Relaxed structures from a DFT study of a Si vacancy near the interface of SiO2 on 4H-SiC(11-20)

They can include metastable forms and reference structures, such as a clean host or a free molecule. Learned potentials proposed many of the starting structures, and made any amorphous part.

A periodic cell (C80H4O57Si105, net moment 4 μB), relaxed in r2SCAN:
246
Lattice="10.6618 0 0 0 10.0772 0 0.455 0.5969 26.1351" pbc="T T T"
C 8.104 2.121 0.511
Si 2.804 0.164 0.615
C 2.823 2.086 0.579
C 6.418 9.527 0.605
Si 8.12 0.219 0.704
Si 4.572 5.196 0.711
C 4.552 7.085 0.654
C 10.05 7.229 0.733
Si 6.343 7.631 0.653
C 1.086 9.521 0.749
Si 1.02 2.642 0.762
Si 6.33 2.732 0.753
C 0.933 4.538 0.77
C 6.337 4.604 0.803
Si 9.921 5.36 0.774
Si 1.175 7.677 0.881
Si 9.022 2.737 2.125
Si 0.126 0.179 2.217
Si 5.448 0.157 2.152
C 5.462 2.045 2.241
Si 3.697 2.676 2.177
C 3.685 4.559 2.232
C 7.27 7.115 2.211
Si 3.719 7.72 2.245
Si 9.047 7.779 2.225
C 3.674 9.624 2.189
C 9.014 9.666 2.22
C 0.12 2.063 2.254
C 9.028 4.628 2.258
Si 1.912 5.17 2.281
Si 7.249 5.232 2.296
C 1.982 7.04 2.365
Si 2.801 0.174 3.743
Si 8.127 0.201 3.75
C 2.794 2.066 3.732
C 8.134 2.095 3.707
C 6.356 9.622 3.715
Si 1.013 2.687 3.786
Si 6.353 2.69 3.762
C 1.018 4.568 3.811
C 6.35 4.579 3.801
Si 4.578 5.206 3.776
Si 9.911 5.22 3.797
C 4.611 7.106 3.77
C 9.915 7.122 3.776
Si 1.036 7.726 3.818
Si 6.379 7.739 3.756
C 1.027 9.616 3.758
Si 0.132 0.173 5.304
Si 5.466 0.173 5.278
C 0.126 2.064 5.315
C 5.467 2.067 5.289
Si 3.686 2.689 5.286
Si 9.017 2.699 5.279
C 3.688 4.579 5.313
C 9.018 4.586 5.322
Si 1.913 5.209 5.334
Si 7.243 5.215 5.323
C 1.922 7.105 5.344
C 7.253 7.108 5.3
Si 3.699 7.73 5.306
Si 9.023 7.74 5.309
C 3.689 9.62 5.289
C 9.012 9.631 5.293
Si 2.796 0.172 6.836
Si 8.127 0.174 6.838
C 2.784 2.068 6.822
C 8.13 2.071 6.826
Si 6.363 2.704 6.832
C 4.582 7.104 6.842
C 9.913 7.11 6.847
Si 6.359 7.732 6.833
C 1.018 9.62 6.847
C 6.354 9.611 6.821
Si 1.014 2.694 6.851
C 1.021 4.581 6.866
C 6.355 4.587 6.858
Si 4.577 5.21 6.854
Si 9.91 5.217 6.853
Si 1.026 7.733 6.866
C 5.348 1.994 8.193
C 10.798 2.072 8.397
Si 3.659 2.7 8.382
Si 9.015 2.707 8.364
C 3.681 4.583 8.392
C 9.022 4.589 8.387
Si 1.905 5.212 8.406
Si 7.252 5.22 8.381
C 1.909 7.105 8.401
C 7.25 7.127 8.374
Si 3.684 7.727 8.376
Si 9.027 7.734 8.383
C 3.673 9.607 8.379
C 9.015 9.614 8.374
Si 5.451 10.236 8.366
Si 10.789 10.254 8.39
C 8.333 2.001 9.924
C 2.782 2.061 9.912
C 1.021 4.58 9.949
C 6.359 4.803 9.94
Si 4.562 5.209 9.933
Si 9.908 5.213 9.929
C 4.578 7.117 9.906
C 9.915 7.108 9.926
Si 1.025 7.735 9.938
Si 6.362 7.734 9.921
C 1.007 9.628 9.938
C 6.341 9.653 9.925
Si 2.789 10.243 9.924
Si 8.133 10.242 9.922
Si 1.005 2.692 9.957
Si 3.647 2.696 11.445
Si 3.693 7.715 11.441
C 10.776 2.087 11.533
Si 8.995 2.707 11.491
C 3.686 4.571 11.472
C 9.032 4.589 11.472
Si 1.918 5.215 11.489
Si 7.26 5.215 11.493
C 1.919 7.106 11.47
C 7.279 7.125 11.46
Si 9.051 7.739 11.474
C 3.668 9.598 11.466
C 9.006 9.617 11.47
Si 5.436 10.246 11.482
Si 10.778 10.263 11.487
C 5.322 1.995 11.715
C 2.722 2.039 12.94
C 4.644 7.038 12.913
C 8.079 2.049 13.014
C 6.375 4.577 13.04
Si 4.593 5.161 13.02
Si 9.947 5.237 12.989
C 9.95 7.116 13.021
Si 1.068 7.748 13.025
Si 6.381 7.74 12.976
C 0.995 9.623 13.025
C 6.306 9.622 13.013
Si 2.762 10.236 13.003
Si 8.08 10.225 13.001
Si 1.01 2.733 13.088
Si 6.33 2.698 13.089
C 1.076 4.627 13.067
Si 3.855 7.683 14.413
Si 3.558 2.596 14.466
Si 8.968 2.734 14.463
C 9.033 4.613 14.497
Si 7.282 5.302 14.519
C 2.071 7.211 14.546
C 7.259 7.159 14.523
Si 9.017 7.705 14.547
C 3.72 9.526 14.497
C 8.984 9.56 14.485
Si 10.694 10.219 14.53
C 5.347 2.048 14.635
C 10.711 2.038 14.611
C 3.721 4.5 14.61
Si 1.988 5.331 14.618
Si 5.45 10.223 14.606
H 8.491 9.938 15.389
H 2.843 2.094 15.655
O 0.957 5.056 15.846
O 4.754 7.26 15.75
O 3.056 9.481 15.823
O 5.445 2.69 15.949
O 6.43 4.995 15.878
Si 10.011 5.316 15.936
O 9.699 6.926 15.872
O 0.557 9.469 15.884
O 6.195 9.461 15.863
O 8.435 2.345 15.983
O 0.324 2.431 16.018
Si 4.975 4.291 16.021
Si 6.291 7.815 15.993
Si 1.78 8.409 15.976
Si 9.668 2.807 16.965
O 9.593 4.428 17.241
O 6.936 7.472 17.446
O 1.655 7.601 17.359
O 4.342 4.647 17.451
O 9.661 2.06 18.361
Si 7.165 8.118 18.928
Si 4.549 4.286 19.005
Si 1.731 7.788 18.959
O 8.61 8.868 18.977
O 3.31 8.031 19.222
O 5.86 9.056 19.152
O 3.991 2.817 19.288
O 6.119 4.316 19.363
O 0.633 8.917 19.361
O 3.71 10.431 19.618
O 1.399 6.469 19.847
Si 9.305 2.104 19.933
O 3.754 5.322 19.929
Si 4.408 9.022 19.858
Si 9.835 9.202 20.008
Si 3.296 1.743 20.243
O 1.704 1.991 20.247
O 7.753 2.439 20.177
O 7.196 7.081 20.161
O 9.684 0.652 20.483
O 10.161 3.201 20.748
Si 6.869 3.692 20.657
Si 2.462 5.704 20.814
Si 0.988 2.974 21.313
O 7.739 4.859 21.339
O 1.742 4.397 21.414
O 9.723 8.383 21.388
O 4.597 8.646 21.417
Si 7.174 6.343 21.601
O 3.711 1.778 21.802
O 5.79 3.254 21.754
O 3.011 6.617 22.04
O 5.654 6.351 22.171
Si 4.41 7.367 22.39
Si 4.994 2.205 22.667
O 8.109 6.993 22.749
O 1.015 2.289 22.791
Si 8.989 8.345 22.819
O 5.904 0.924 22.975
O 7.994 9.577 23.124
Si 7.195 0.663 23.913
O 8.081 2.028 23.917
O 4.421 7.897 23.912
O 4.532 2.893 24.04
O 10.044 3.776 24.041
O 10.137 8.278 23.964
Si 0.86 3.131 24.161
O 2.224 4.022 24.336
O 7.594 4.565 24.425
Si 8.646 3.306 24.736
Si 3.638 3.669 25.12
Si 3.966 8.357 25.378
Si 10.306 8.983 25.401
O 6.478 10.476 25.372
O 4.319 5.099 25.525
Si 7.769 5.8 25.494
O 7.45 7.424 25.457
O 0.972 9.959 25.521
O 3.875 9.996 25.477
O 9.152 10.118 25.518
O 0.759 2.454 25.633
H 6.018 2.89 25.724
O 9.379 5.657 25.671
O 2.476 7.748 25.699
H 1.916 5.532 26.036

A periodic cell (C80H4O57Si105, charge +2), relaxed in r2SCAN:
246
Lattice="10.6618 0 0 0 10.0772 0 0.455 0.5969 26.1351" pbc="T T T"
C 8.084 2.1 0.525
Si 2.785 0.144 0.605
C 2.808 2.064 0.577
C 6.4 9.505 0.606
Si 8.1 0.2 0.704
Si 4.554 5.177 0.708
C 4.534 7.065 0.657
C 10.033 7.209 0.742
Si 6.324 7.61 0.651
Si 1.003 2.621 0.755
Si 6.313 2.712 0.756
C 0.915 4.517 0.778
C 6.319 4.582 0.814
Si 9.905 5.341 0.776
C 1.067 9.501 0.752
Si 1.158 7.657 0.878
Si 5.428 0.133 2.143
Si 9.002 2.717 2.124
Si 0.104 0.159 2.212
Si 3.675 2.655 2.165
C 3.667 4.538 2.238
C 7.253 7.093 2.221
Si 3.7 7.699 2.236
Si 9.028 7.759 2.224
C 3.655 9.603 2.19
C 8.993 9.646 2.231
C 0.098 2.043 2.26
C 5.44 2.023 2.255
C 9.009 4.606 2.271
Si 1.893 5.151 2.277
Si 7.234 5.211 2.297
C 1.964 7.02 2.371
Si 2.777 0.151 3.728
C 2.765 2.044 3.73
C 8.111 2.075 3.732
C 6.339 9.597 3.717
Si 8.108 0.18 3.751
Si 0.984 2.669 3.783
Si 6.334 2.671 3.761
C 0.998 4.549 3.821
C 6.332 4.556 3.82
Si 4.559 5.186 3.767
Si 9.893 5.202 3.798
C 4.595 7.083 3.771
C 9.896 7.103 3.789
Si 1.017 7.707 3.813
Si 6.362 7.712 3.751
C 1.005 9.597 3.764
Si 5.439 0.136 5.251
Si 0.113 0.153 5.301
C 0.097 2.047 5.338
C 5.422 2.03 5.303
Si 3.647 2.672 5.259
Si 8.988 2.688 5.289
C 3.674 4.558 5.317
C 9.006 4.569 5.346
Si 1.898 5.193 5.328
Si 7.233 5.185 5.331
C 1.906 7.087 5.349
C 7.238 7.084 5.318
Si 3.682 7.704 5.291
Si 9.012 7.722 5.314
C 3.667 9.593 5.284
C 8.992 9.615 5.307
Si 8.119 0.158 6.842
C 2.764 2.038 6.814
Si 6.312 2.661 6.793
Si 4.569 5.191 6.84
C 4.577 7.08 6.836
Si 6.349 7.689 6.842
C 6.34 9.603 6.814
Si 2.771 10.22 6.812
C 8.074 2.052 6.884
Si 0.972 2.684 6.866
C 6.331 4.532 6.904
C 1.02 4.568 6.881
Si 9.907 5.214 6.862
C 9.903 7.11 6.867
Si 1.022 7.719 6.866
C 0.998 9.609 6.857
Si 3.639 2.668 8.317
Si 5.434 10.19 8.324
C 10.741 2.07 8.438
Si 8.955 2.726 8.42
C 3.728 4.538 8.394
C 9.035 4.588 8.408
Si 7.259 5.145 8.427
Si 1.92 5.198 8.406
C 1.931 7.096 8.402
C 7.241 7.061 8.397
Si 3.707 7.694 8.37
Si 9.02 7.73 8.403
C 3.672 9.609 8.364
C 8.989 9.644 8.406
Si 10.778 10.25 8.398
C 2.839 2.059 9.881
Si 1.023 2.707 9.946
Si 9.938 5.23 9.935
C 4.621 7.063 9.898
C 9.937 7.121 9.929
Si 1.051 7.741 9.937
Si 6.369 7.726 9.902
C 1.023 9.634 9.932
C 6.332 9.654 9.877
Si 2.802 10.244 9.916
Si 8.082 10.297 9.941
C 7.908 2.189 9.993
C 6.403 4.354 10
C 1.05 4.588 9.953
Si 4.615 5.148 9.952
C 6.581 2.867 10.329
C 5.619 2.193 11.298
Si 3.736 2.732 11.395
C 7.288 7.125 11.431
Si 3.739 7.728 11.433
C 3.724 9.646 11.441
Si 5.497 10.307 11.418
C 10.788 2.099 11.501
Si 9.027 2.744 11.521
C 3.715 4.589 11.476
C 9.064 4.612 11.479
Si 1.949 5.24 11.49
Si 7.3 5.228 11.519
C 1.957 7.135 11.464
Si 9.069 7.764 11.465
C 9.004 9.663 11.453
Si 10.795 10.274 11.477
C 2.801 2.064 12.87
C 4.672 7.066 12.907
C 8.124 2.082 13.025
C 6.407 4.608 13.045
Si 4.618 5.192 13.029
Si 9.983 5.273 13.003
C 9.974 7.155 13.01
Si 1.099 7.778 13.024
Si 6.4 7.774 12.962
C 1.023 9.655 13.007
C 6.327 9.68 12.966
Si 2.794 10.261 12.983
Si 8.111 10.259 13.011
Si 6.397 2.743 13.058
Si 1.061 2.758 13.062
C 1.109 4.653 13.057
Si 3.589 2.63 14.428
Si 3.875 7.715 14.411
C 5.371 2.066 14.541
Si 9.024 2.771 14.478
C 9.063 4.649 14.499
Si 7.316 5.347 14.536
C 2.097 7.24 14.538
C 7.284 7.205 14.504
C 3.738 9.557 14.477
C 9.017 9.596 14.482
Si 10.731 10.252 14.527
C 10.773 2.071 14.596
C 3.749 4.527 14.597
Si 2.019 5.362 14.62
Si 9.046 7.741 14.551
Si 5.466 10.249 14.577
H 8.53 9.976 15.39
H 2.884 2.092 15.606
O 4.779 7.297 15.736
O 5.543 2.735 15.825
O 0.987 5.087 15.838
O 3.084 9.512 15.801
O 6.224 9.503 15.822
O 6.451 5.058 15.884
O 9.725 6.957 15.866
O 0.588 9.495 15.871
O 8.5 2.36 15.982
O 0.384 2.467 15.999
Si 5.013 4.314 16.009
Si 10.044 5.347 15.951
Si 6.313 7.855 15.994
Si 1.809 8.435 15.986
Si 9.731 2.821 16.977
O 9.634 4.444 17.239
O 4.355 4.601 17.431
O 6.961 7.51 17.43
O 1.68 7.619 17.353
O 9.726 2.064 18.358
Si 7.173 8.13 18.939
Si 4.548 4.253 19
Si 1.743 7.781 18.967
O 8.619 8.872 18.98
O 5.858 9.058 19.145
O 3.326 8.004 19.225
O 4.003 2.777 19.26
O 6.117 4.302 19.35
O 0.641 8.907 19.359
O 3.685 10.404 19.623
O 1.398 6.45 19.828
Si 9.325 2.1 19.929
O 3.736 5.285 19.906
Si 4.411 9.01 19.865
Si 9.846 9.197 20.014
O 7.768 2.433 20.128
Si 3.289 1.728 20.235
O 1.702 1.998 20.236
O 7.195 7.074 20.151
O 9.699 0.649 20.48
Si 6.88 3.674 20.639
O 10.16 3.202 20.755
Si 2.457 5.687 20.804
Si 0.989 2.969 21.314
O 7.743 4.844 21.321
O 1.739 4.392 21.428
O 9.725 8.378 21.391
O 4.614 8.634 21.421
Si 7.173 6.325 21.589
O 5.815 3.218 21.743
O 3.706 1.781 21.793
O 3.014 6.608 22.019
O 5.654 6.328 22.162
Si 4.414 7.347 22.38
Si 4.993 2.192 22.656
O 8.105 6.971 22.744
O 1.007 2.273 22.79
Si 8.981 8.325 22.816
O 5.88 0.899 22.983
O 7.983 9.551 23.135
Si 7.174 0.635 23.91
O 8.06 1.999 23.933
O 4.414 7.865 23.911
O 4.53 2.889 24.031
O 10.027 3.754 24.049
O 10.123 8.25 23.971
Si 0.842 3.108 24.159
O 2.203 4.004 24.35
O 7.57 4.538 24.437
Si 8.627 3.283 24.731
Si 3.626 3.652 25.106
Si 3.949 8.332 25.367
Si 10.29 8.96 25.398
O 6.458 10.448 25.378
O 4.3 5.079 25.532
Si 7.751 5.778 25.493
O 7.434 7.401 25.466
O 0.96 9.932 25.527
O 3.857 9.971 25.478
O 9.141 10.097 25.532
O 0.738 2.43 25.637
H 5.99 2.856 25.74
O 9.359 5.632 25.683
O 2.463 7.721 25.706
H 1.895 5.51 26.04

A periodic cell (C80H4O57Si105, charge +1, net moment 1 μB), relaxed in r2SCAN:
246
Lattice="10.6618 0 0 0 10.0772 0 0.455 0.5969 26.1351" pbc="T T T"
C 8.082 2.097 0.526
Si 2.783 0.14 0.611
C 2.804 2.062 0.579
C 6.398 9.502 0.61
Si 8.098 0.196 0.709
Si 4.552 5.174 0.714
C 4.532 7.061 0.658
C 10.03 7.205 0.742
Si 6.323 7.606 0.656
Si 0.999 2.617 0.761
Si 6.309 2.708 0.762
C 0.912 4.513 0.78
C 6.316 4.579 0.817
Si 9.901 5.337 0.782
C 1.065 9.498 0.754
Si 1.156 7.653 0.882
Si 5.426 0.13 2.149
Si 8.998 2.713 2.132
Si 0.103 0.155 2.218
Si 3.672 2.651 2.172
C 3.664 4.534 2.239
C 7.251 7.089 2.222
Si 3.699 7.695 2.242
Si 9.027 7.754 2.23
C 3.653 9.599 2.191
C 8.991 9.642 2.231
C 0.095 2.039 2.261
C 5.437 2.019 2.256
C 9.007 4.603 2.273
Si 1.89 5.146 2.284
Si 7.23 5.206 2.304
C 1.962 7.016 2.372
Si 2.775 0.147 3.735
C 2.761 2.041 3.731
C 8.108 2.071 3.731
C 6.337 9.592 3.717
Si 8.107 0.176 3.756
Si 0.98 2.665 3.79
Si 6.33 2.666 3.77
C 0.995 4.545 3.822
C 6.33 4.552 3.821
Si 4.557 5.181 3.774
Si 9.89 5.197 3.806
C 4.593 7.079 3.772
C 9.894 7.098 3.789
Si 1.015 7.702 3.819
Si 6.361 7.707 3.759
C 1.003 9.593 3.765
Si 0.11 0.149 5.307
Si 5.438 0.134 5.258
C 0.093 2.043 5.338
C 5.42 2.027 5.304
Si 3.646 2.668 5.266
Si 8.98 2.682 5.3
C 3.67 4.554 5.317
C 9.003 4.564 5.346
Si 1.895 5.188 5.336
Si 7.228 5.176 5.342
C 1.905 7.082 5.349
C 7.236 7.077 5.318
Si 3.682 7.701 5.298
Si 9.009 7.716 5.32
C 3.666 9.589 5.284
C 8.99 9.61 5.305
Si 8.118 0.156 6.847
C 2.763 2.036 6.813
Si 6.299 2.647 6.818
Si 4.569 5.187 6.846
C 4.577 7.078 6.836
Si 6.349 7.69 6.85
C 6.339 9.599 6.812
Si 2.77 10.219 6.818
C 8.071 2.05 6.879
Si 0.97 2.68 6.874
C 6.328 4.525 6.903
C 1.016 4.565 6.881
Si 9.9 5.206 6.872
C 9.903 7.104 6.865
Si 1.02 7.714 6.871
C 0.998 9.604 6.855
Si 3.644 2.666 8.321
Si 5.436 10.208 8.325
C 10.743 2.067 8.435
Si 8.948 2.712 8.434
C 3.725 4.536 8.392
C 9.026 4.583 8.408
Si 7.243 5.147 8.442
Si 1.921 5.192 8.41
C 1.931 7.093 8.401
C 7.241 7.067 8.396
Si 3.708 7.696 8.375
Si 9.018 7.729 8.405
C 3.673 9.609 8.362
C 8.992 9.637 8.401
Si 10.777 10.248 8.401
Si 8.087 0.241 9.933
C 2.84 2.059 9.88
Si 4.635 5.152 9.946
Si 9.931 5.226 9.939
C 4.622 7.071 9.896
C 9.936 7.12 9.927
Si 1.049 7.739 9.938
Si 6.372 7.739 9.908
C 1.024 9.633 9.931
C 6.333 9.668 9.877
Si 2.802 10.244 9.918
C 7.958 2.182 9.998
Si 1.024 2.704 9.951
C 6.41 4.41 10.01
C 1.049 4.586 9.951
C 6.573 2.872 10.311
C 5.607 2.19 11.352
Si 3.755 2.72 11.397
C 7.293 7.14 11.437
Si 3.739 7.73 11.43
C 3.721 9.64 11.441
C 9.009 9.668 11.448
Si 5.489 10.331 11.42
C 10.799 2.103 11.51
Si 9.018 2.736 11.495
C 3.721 4.586 11.469
C 9.066 4.616 11.48
Si 1.957 5.234 11.487
Si 7.289 5.23 11.498
C 1.957 7.131 11.462
Si 9.067 7.772 11.464
Si 10.796 10.281 11.479
C 2.807 2.064 12.876
C 4.675 7.068 12.903
C 8.126 2.086 13.022
Si 6.383 2.736 13.045
C 6.411 4.612 13.046
Si 4.628 5.19 13.021
Si 9.982 5.27 12.993
C 9.977 7.154 13.008
Si 1.1 7.777 13.02
Si 6.404 7.783 12.957
C 1.026 9.654 13.007
C 6.325 9.684 12.968
Si 2.798 10.262 12.982
Si 8.11 10.268 13.002
Si 1.069 2.755 13.059
C 1.113 4.652 13.056
Si 3.604 2.627 14.428
Si 3.88 7.715 14.404
Si 9.022 2.771 14.465
C 9.068 4.651 14.498
Si 7.316 5.343 14.524
C 2.1 7.239 14.535
C 7.286 7.204 14.504
Si 9.047 7.742 14.543
C 3.745 9.556 14.478
C 9.017 9.597 14.476
Si 10.73 10.253 14.522
C 5.387 2.073 14.557
C 10.773 2.072 14.594
C 3.753 4.529 14.595
Si 2.023 5.359 14.613
Si 5.471 10.258 14.577
H 8.528 9.978 15.381
H 2.887 2.097 15.603
O 4.78 7.296 15.736
O 0.992 5.091 15.837
O 3.084 9.512 15.803
O 6.225 9.502 15.827
O 5.516 2.73 15.865
O 6.458 5.053 15.882
Si 10.047 5.35 15.94
O 9.727 6.96 15.865
O 0.587 9.495 15.87
O 8.5 2.366 15.978
O 0.386 2.464 16.002
Si 5.015 4.316 16.004
Si 6.316 7.855 15.982
Si 1.81 8.436 15.973
Si 9.731 2.829 16.964
O 9.641 4.45 17.237
O 4.362 4.625 17.432
O 6.956 7.511 17.431
O 1.681 7.626 17.35
O 9.72 2.074 18.354
Si 7.172 8.131 18.93
Si 4.552 4.266 18.992
Si 1.743 7.786 18.958
O 8.618 8.875 18.982
O 3.324 8.012 19.229
O 5.862 9.064 19.153
O 4.003 2.791 19.262
O 6.119 4.308 19.357
O 0.642 8.911 19.363
O 3.692 10.414 19.623
O 1.401 6.456 19.825
Si 9.325 2.107 19.921
O 3.744 5.294 19.911
Si 4.412 9.017 19.864
Si 9.846 9.204 20.011
O 7.769 2.437 20.137
O 7.196 7.077 20.148
Si 3.293 1.738 20.231
O 1.704 2.002 20.237
O 9.701 0.657 20.475
Si 6.879 3.678 20.642
O 10.161 3.207 20.752
Si 2.46 5.693 20.8
Si 0.989 2.975 21.312
O 7.742 4.849 21.325
O 1.74 4.398 21.423
O 9.726 8.388 21.393
O 4.608 8.642 21.423
Si 7.173 6.332 21.585
O 5.816 3.223 21.749
O 3.708 1.786 21.791
O 3.013 6.612 22.02
O 5.653 6.337 22.16
Si 4.411 7.354 22.381
Si 4.992 2.196 22.659
O 8.105 6.978 22.739
O 1.008 2.28 22.788
Si 8.98 8.331 22.816
O 5.879 0.902 22.986
O 7.981 9.556 23.134
Si 7.172 0.637 23.915
O 8.058 2.001 23.935
O 4.41 7.869 23.913
O 4.525 2.889 24.033
O 10.12 8.253 23.971
O 10.024 3.752 24.05
Si 0.841 3.11 24.161
O 2.203 4.005 24.349
O 7.57 4.538 24.438
Si 8.626 3.282 24.739
Si 3.622 3.65 25.112
Si 3.947 8.33 25.373
Si 10.286 8.959 25.403
O 6.456 10.446 25.379
O 4.299 5.077 25.534
Si 7.749 5.775 25.5
O 7.431 7.398 25.468
O 0.955 9.931 25.528
O 3.854 9.97 25.479
O 9.137 10.095 25.532
O 0.738 2.429 25.637
H 5.99 2.857 25.741
O 9.357 5.629 25.686
O 2.459 7.721 25.706
H 1.894 5.507 26.044

A periodic cell (C80H4O57Si105, net moment 2 μB), relaxed in r2SCAN:
246
Lattice="10.6618 0 0 0 10.0772 0 0.455 0.5969 26.1351" pbc="T T T"
C 8.071 2.1 0.532
Si 2.776 0.143 0.618
C 2.795 2.066 0.58
C 6.39 9.505 0.616
Si 8.09 0.198 0.718
Si 4.543 5.176 0.722
C 4.525 7.065 0.659
C 10.023 7.208 0.744
Si 6.317 7.609 0.663
Si 0.989 2.621 0.771
Si 6.298 2.709 0.777
C 0.903 4.517 0.783
C 6.307 4.581 0.822
Si 9.892 5.338 0.792
C 1.058 9.502 0.758
Si 1.149 7.656 0.888
Si 8.986 2.716 2.149
Si 5.419 0.134 2.161
Si 0.096 0.159 2.227
Si 3.662 2.655 2.182
C 3.655 4.538 2.241
C 7.245 7.09 2.221
Si 3.693 7.699 2.249
Si 9.02 7.757 2.238
C 3.645 9.603 2.192
C 8.985 9.645 2.234
C 0.083 2.043 2.265
C 5.427 2.023 2.266
C 8.998 4.606 2.278
Si 1.882 5.149 2.292
Si 7.22 5.207 2.316
C 1.956 7.02 2.373
Si 2.77 0.154 3.743
C 2.745 2.046 3.728
C 8.095 2.074 3.738
C 6.331 9.595 3.719
Si 8.098 0.181 3.766
Si 0.963 2.668 3.803
Si 6.314 2.664 3.798
C 0.987 4.549 3.824
C 6.32 4.552 3.824
Si 4.551 5.184 3.782
Si 9.88 5.198 3.817
C 4.588 7.083 3.771
C 9.89 7.102 3.789
Si 1.01 7.707 3.826
Si 6.357 7.711 3.765
C 0.997 9.598 3.767
Si 5.438 0.138 5.276
Si 0.103 0.159 5.315
C 5.407 2.027 5.316
C 10.732 2.051 5.346
Si 3.638 2.666 5.27
Si 8.944 2.682 5.33
C 3.664 4.559 5.317
C 8.993 4.565 5.349
Si 1.891 5.192 5.341
C 1.901 7.088 5.348
C 7.238 7.074 5.306
Si 3.678 7.711 5.301
Si 9.001 7.724 5.323
C 3.662 9.595 5.283
C 8.987 9.619 5.309
Si 7.219 5.179 5.351
C 2.754 2.045 6.807
Si 4.567 5.209 6.848
C 4.574 7.091 6.826
Si 6.352 7.687 6.84
C 6.349 9.564 6.8
Si 2.779 10.231 6.827
Si 8.097 0.168 6.854
C 8.008 2.06 6.904
Si 0.976 2.682 6.875
Si 6.154 2.663 6.926
C 1.011 4.57 6.88
C 6.327 4.558 6.891
Si 9.896 5.208 6.872
C 9.9 7.107 6.861
Si 1.017 7.724 6.871
C 1 9.611 6.853
Si 3.766 2.717 8.244
Si 5.471 10.194 8.335
C 10.742 2.07 8.431
Si 8.936 2.708 8.428
C 3.699 4.593 8.386
C 9.025 4.583 8.407
Si 1.921 5.21 8.405
Si 7.241 5.15 8.429
C 1.923 7.104 8.395
C 7.245 7.065 8.393
Si 3.707 7.704 8.368
Si 9.016 7.732 8.402
C 3.682 9.594 8.357
C 8.995 9.638 8.399
Si 10.779 10.254 8.397
C 2.893 2.075 9.831
Si 8.091 0.23 9.932
Si 1.061 2.704 9.924
C 1.053 4.588 9.945
Si 4.631 5.159 9.928
Si 9.937 5.222 9.93
C 4.629 7.072 9.892
C 9.943 7.121 9.924
Si 1.055 7.748 9.928
Si 6.383 7.73 9.91
C 1.038 9.643 9.926
C 6.357 9.621 9.897
Si 2.828 10.26 9.893
C 7.967 2.175 10.002
C 6.411 4.403 10
C 6.58 2.86 10.301
C 5.619 2.181 11.35
Si 3.77 2.714 11.366
C 7.306 7.12 11.439
Si 3.749 7.732 11.416
C 3.732 9.64 11.432
C 9.025 9.663 11.447
Si 5.505 10.318 11.408
C 10.821 2.102 11.496
Si 9.036 2.728 11.483
C 3.73 4.584 11.46
C 9.074 4.608 11.475
Si 1.966 5.233 11.473
Si 7.296 5.217 11.487
C 1.966 7.131 11.454
Si 9.074 7.766 11.457
Si 10.811 10.282 11.467
C 2.82 2.061 12.857
C 4.684 7.064 12.896
Si 6.416 7.775 12.947
C 8.141 2.08 13.017
Si 6.394 2.727 13.034
Si 1.084 2.751 13.042
C 1.123 4.649 13.049
C 6.419 4.603 13.041
Si 4.637 5.185 13.004
Si 9.991 5.264 12.981
C 9.988 7.149 13.005
Si 1.11 7.774 13.008
C 1.039 9.651 13.002
C 6.339 9.676 12.967
Si 2.812 10.259 12.966
Si 8.123 10.262 12.994
Si 3.615 2.621 14.406
Si 3.89 7.711 14.392
C 5.398 2.066 14.549
Si 9.034 2.766 14.454
C 9.078 4.646 14.492
Si 7.324 5.336 14.514
C 2.11 7.236 14.529
C 7.296 7.198 14.501
Si 9.058 7.737 14.534
C 3.757 9.552 14.467
C 9.03 9.592 14.472
Si 10.743 10.249 14.511
C 10.786 2.069 14.585
C 3.763 4.524 14.585
Si 2.032 5.354 14.598
Si 5.484 10.252 14.566
H 8.542 9.973 15.377
H 2.898 2.093 15.583
O 4.788 7.293 15.73
O 1.003 5.09 15.83
O 3.094 9.51 15.795
O 6.232 9.498 15.825
O 5.524 2.724 15.86
O 6.466 5.048 15.877
Si 10.058 5.346 15.927
O 9.736 6.956 15.862
O 0.598 9.495 15.865
O 8.513 2.364 15.973
O 0.4 2.46 15.998
Si 5.023 4.31 15.988
Si 6.323 7.851 15.97
Si 1.821 8.435 15.959
Si 9.745 2.829 16.952
O 9.656 4.449 17.231
O 1.69 7.633 17.345
O 4.371 4.62 17.421
O 6.955 7.511 17.43
O 9.725 2.08 18.349
Si 1.742 7.792 18.949
Si 7.17 8.132 18.924
Si 4.555 4.27 18.98
O 8.615 8.878 18.984
O 3.321 8.021 19.236
O 5.862 9.066 19.156
O 3.997 2.8 19.264
O 6.119 4.308 19.356
O 0.639 8.912 19.361
O 3.698 10.422 19.625
O 1.402 6.46 19.816
Si 9.33 2.116 19.913
O 3.748 5.304 19.897
Si 4.412 9.023 19.866
Si 9.844 9.209 20.01
O 7.773 2.445 20.136
O 7.193 7.078 20.144
Si 3.294 1.745 20.235
O 1.704 2.001 20.242
O 9.703 0.665 20.469
Si 6.879 3.682 20.643
O 10.165 3.215 20.746
Si 2.465 5.699 20.788
Si 0.99 2.981 21.313
O 7.739 4.856 21.325
O 1.748 4.401 21.411
O 9.726 8.401 21.396
O 4.608 8.65 21.426
Si 7.17 6.339 21.584
O 5.817 3.225 21.749
O 3.709 1.794 21.793
O 3.013 6.618 22.009
O 5.65 6.345 22.158
Si 4.408 7.362 22.385
Si 4.991 2.204 22.666
O 8.103 6.989 22.732
O 1.002 2.292 22.789
Si 8.977 8.342 22.819
O 5.877 0.91 22.99
O 7.974 9.566 23.13
Si 7.17 0.645 23.925
O 8.054 2.009 23.937
O 4.399 7.873 23.913
O 4.519 2.903 24.032
O 10.114 8.263 23.974
O 10.015 3.755 24.052
Si 0.834 3.119 24.168
O 2.198 4.01 24.346
O 7.565 4.545 24.441
Si 8.619 3.288 24.754
Si 3.615 3.655 25.122
Si 3.94 8.334 25.38
Si 10.277 8.963 25.413
O 6.45 10.448 25.381
O 4.292 5.084 25.534
Si 7.74 5.777 25.512
O 7.423 7.4 25.467
O 0.943 9.939 25.531
O 3.845 9.974 25.479
O 9.124 10.098 25.532
O 0.731 2.436 25.638
H 5.983 2.864 25.749
O 9.35 5.631 25.69
O 2.45 7.728 25.705
H 1.884 5.512 26.048
